Simulation summary

Q: What does r2SCAN give for O<sub>13</sub>Pt<sub>4</sub>Y<sub>4</sub>(010) in #44?
A: The specific surface energy is 1.53 J m-2.

Q: What does r2SCAN give for BeN<sub>2</sub>Ta(20-21) in #186?
A: The specific surface energy is 1.55 J m-2.

Task: estimate the r2SCAN result for Ga<sub>3</sub>LuO<sub>9</sub>Y<sub>2</sub>(10-10) in #185.
Answer: specific surface energy 1.14 J m-2

Task: estimate the r2SCAN result for Al<sub>4</sub>Au<sub>4</sub>Ba<sub>3</sub>(103) in #71.
Answer: specific surface energy 0.70 J m-2

Q: What does r2SCAN+rVV10 give for the (0001) surface of Tl2MgTe2 in R-3m?
A: The specific surface energy is 0.20 J m-2.

Q: What does r2SCAN give for the (0001) face of Rh3AlBi2 in P-62m, no. 189?
A: The specific surface energy is 0.69 J m-2.

Q: What does r2SCAN+rVV10 give for I<sub>2</sub>Y(100) in #139?
A: The specific surface energy is 0.31 J m-2.

Q: What does r2SCAN give for Ca<sub>3</sub>O<sub>8</sub>Sc<sub>4</sub>(02-21) in #166?
A: The specific surface energy is 1.16 J m-2.

Q: What does r2SCAN+rVV10 give for the (110) surface of SOF2 in P21/c?
A: The specific surface energy is 0.14 J m-2.

Task: estimate the r2SCAN+rVV10 result for As<sub>2</sub>Cd<sub>2</sub>Mg(110) in #142.
Answer: specific surface energy 0.69 J m-2

Q: What does r2SCAN give for Cu<sub>2</sub>LiSn(110) in #225?
A: The specific surface energy is 0.79 J m-2.

Task: estimate the r2SCAN result for ordered Ba<sub>0.5</sub>Ca<sub>0.5</sub>Ir<sub>2</sub>(110) in #216.
Answer: specific surface energy 1.27 J m-2

Task: estimate the r2SCAN+U result for Fe<sub>2</sub>MoO<sub>6</sub>(130) in #60 (remark: perhaps lowered by a distortion).
Answer: specific surface energy 0.79 J m-2

Q: What does r2SCAN+rVV10 give for ordered Ga<sub>0.2</sub>Al<sub>0.8</sub>As(11-20) in #160?
A: The specific surface energy is 0.92 J m-2.

Q: What does r2SCAN give for CuGaSe<sub>4</sub>Zn<sub>2</sub>(110) in #82 (remark: may be polar)?
A: The specific surface energy is 0.51 J m-2.

Q: What does r2SCAN+rVV10 give for pyrite-type Se<sub>2</sub>Zn(201)?
A: The specific surface energy is 0.54 J m-2.

Q: What does r2SCAN+rVV10 give for the (121) surface of HgZnSiSe4 in I-4?
A: The specific surface energy is 0.48 J m-2.

Task: estimate the r2SCAN+rVV10 result for As<sub>2</sub>Ba<sub>2</sub>BiIn<sub>2</sub>Pt(10-10) in #156.
Answer: specific surface energy 0.75 J m-2

Task: estimate the r2SCAN+D4 result for the (102) surface of HfCu in P4/nmm.
Answer: specific surface energy 2.10 J m-2

Q: What does r2SCAN give for Fe<sub>3</sub>Ga<sub>4</sub>Sc<sub>2</sub>(001) in #69?
A: The specific surface energy is 0.94 J m-2.

Q: What does r2SCAN give for the (10-10) surface of ScZrTc4 in P63mc?
A: The specific surface energy is 2.43 J m-2.

Q: What does r2SCAN give for AlLuO<sub>6</sub>Te(20-21) in #149 (remark: may be polar)?
A: The specific surface energy is 1.68 J m-2.

Q: What does r2SCAN give for As<sub>2</sub>CuGaGeP<sub>2</sub>Si(11-1) in #1 (remark: may be polar)?
A: The specific surface energy is 0.89 J m-2.

Task: estimate the r2SCAN result for AuPt<sub>2</sub>Sb<sub>2</sub>Sc<sub>3</sub>Sn(10-11) in #156 (remark: may be polar).
Answer: specific surface energy 1.43 J m-2